First-principles data

[HSE] Y2ScCu3O6 (space group C2/m): formation energy from the elements = -2.53 eV atom⁻¹
[r²SCAN] La2ZrInO (space group P4/mmm): formation energy from the elements = -1.41 eV atom⁻¹
[r2SCAN+D3(BJ)] Lu2Sc2InN5 (space group R3m): formation energy from the elements = -1.75 eV atom⁻¹
[SevenNet-l3i5 (machine-learned potential)] CsKPdI4 (space group Pmmm): formation energy from the elements = -1.09 eV atom⁻¹
[SevenNet-l3i5 (machine-learned potential)] vaterite CaCO3 (Ama2 model): formation energy from the elements = -2.25 eV atom⁻¹; vs measured: CaCO3 (R-3c): formation enthalpy -1206.9 kJ/mol (298 K)
[LDA] BaZnO2 (space group Cmcm): formation energy from the elements = -2.55 eV atom⁻¹
[GGA-PBEsol] LaAl4 (space group I4/mmm): formation energy from the elements = -0.34 eV atom⁻¹; vs measured: LaAl4 (β'): formation enthalpy -176 kJ/mol
[PBEsol+SOC] BaTaN2 (space group R-3m) (remark: doubtful: it includes the strain energy of another functional's geometry): formation energy from the elements = -1.06 eV atom⁻¹